DFT results

cubic TiN (titanium mononitride) in Fm$\bar{3}$m, cubic, in tension along [111], other stresses relaxed; DFT (PBEsol); true stress at 15% elongation 58.9 GPa
C in Fd-3m, under a constant hydrostatic pressure of 4 GPa, in tension along [100], other stresses relaxed, stress and strain counted from the hydrostatic state; DFT (PBEsol); true stress at 15% elongation 136.1 GPa; true stress at 17.5% elongation 153.2 GPa; true stress at 20% elongation 168.4 GPa; true stress at 22.5% elongation 181.4 GPa; true stress at 25% elongation 192.8 GPa; true stress at 27.5% elongation 202.5 GPa
cubic Mo (molybdenum) in Im$\bar{3}$m, cubic, under a constant hydrostatic pressure of 4 GPa, in tension along [100], other stresses relaxed, stress and strain counted from the hydrostatic state; DFT (PBEsol); true stress at 12.5% elongation 31.1 GPa; true stress at 13.8% elongation 30.4 GPa; true stress at 15% elongation 28.8 GPa
AlN in P63mc, wurtzite structure, under a constant hydrostatic pressure of 8 GPa, in tension along [2-1-10], other stresses relaxed, stress and strain counted from the hydrostatic state; DFT (PBEsol); true stress at 13.8% elongation 26.1 GPa
monoclinic Ga$_{2}$O$_{3}$ (gallium(III) oxide) in C2/m, monoclinic, β-gallia-type structure, axes b < c < a, β = 104°, in tension along [101], other stresses relaxed; DFT (r2SCAN); true stress at 10.9% elongation 12.6 GPa; true stress at 11.7% elongation 12.3 GPa; true stress at 12.5% elongation 11.7 GPa
cubic TaN (tantalum mononitride) in Fm$\bar{3}$m, cubic, in tension along [111], other stresses relaxed; RPBE (remark: in r2SCAN the structure is unstable, or nearly so, even before it's strained); true stress at 30% elongation 63.2 GPa; true stress at 32.5% elongation 69.4 GPa; true stress at 35% elongation 75.1 GPa; true stress at 37.5% elongation 80.1 GPa; true stress at 40% elongation 84.2 GPa; true stress at 42.5% elongation 87.4 GPa
cubic Ir (iridium) in Fm$\bar{3}$m, cubic, in tension along [221], other stresses relaxed; DFT (r2SCAN) (remark: past the first instability in r2SCAN); true stress at 7.5% elongation 32.6 GPa; true stress at 8.8% elongation 34.5 GPa; true stress at 10% elongation 35.3 GPa; true stress at 11.2% elongation 35.0 GPa; true stress at 12.5% elongation 32.2 GPa
Rh in Fm-3m, under a constant hydrostatic pressure of 4 GPa, in tension along [100], other stresses relaxed, stress and strain counted from the hydrostatic state; DFT (r2SCAN) (remark: run without spin, though a magnetic state lies lower at the highest stress; past the first instability in r2SCAN); true stress at 27.5% elongation 39.3 GPa; true stress at 30% elongation 39.6 GPa; true stress at 32.5% elongation 39.6 GPa; true stress at 35% elongation 39.3 GPa; true stress at 37.5% elongation 38.7 GPa